First-principles data

Calculations on HfTi3Nb2Mo2 [R3m] with r2SCAN yield an energy above the convex hull of competing phases of 36 meV atom⁻¹ and a N(EF) of 1.17 per eV per atom.
With r2SCAN, we obtain for Ba2BiAlS5 [Pnma] a modulus of rigidity of 20 GPa and an elastic modulus (E) of 49 GPa.
Calculations on KLiCrO4 [Cc] with HSE06 yield a calculated band gap of 4.4 eV.
Calculations on Li2CrO3 [C2/c] with r2SCAN+U yield a calculated minimum direct band gap of 1.93 eV.
With r2SCAN, with independent particles, we obtain for manganese monoboride (MnB) [I4_1/amd] an optical constant k of the film at 193 nm of 1.88, a film refractive index at 193 nm of 1.89 and a film thickness required to reach an optical density of 3 at 193 nm of 57 nm.
Calculations on Cu3Sn2Si3P6 [I-43m] with HSE06 yield a calculated band gap of 0.5 eV.
With r2SCAN+rVV10, we obtain for the (0 0 1) ScMgAl2 surface [P4_2/mmc] a surface energy of 1.4 J/m2.
Calculations on Ta3In5Pb2Bi5 [P4/nmm] with PBEsol yield a bulk modulus B0 of 48 GPa.
Calculations on the (2 0 1) ZrSnS surface [P4/nmm] with r2SCAN+rVV10 yield a workfunction of 4.6 eV.
Calculations on Y2Tc3Si [P63/mmc] with r2SCAN+rVV10 yield a calculated density of 7.78 g/cm^3, an energy above the convex hull of competing phases of 37 meV atom⁻¹, an atomization energy per atom of 5.97 eV atom⁻¹ and a N(EF) of 0.62 per eV per atom.
Calculations on Si2O3Se [Ima2] with a fit to the RPA's screening (on r2SCAN's bands) yield an inverse screening length of 1.24 Å⁻¹.
With revTPSS, we obtain for Re3H [R-3c] a calculated density of 20.53 g/cm^3 and a N(EF) of 0.45 per eV per atom.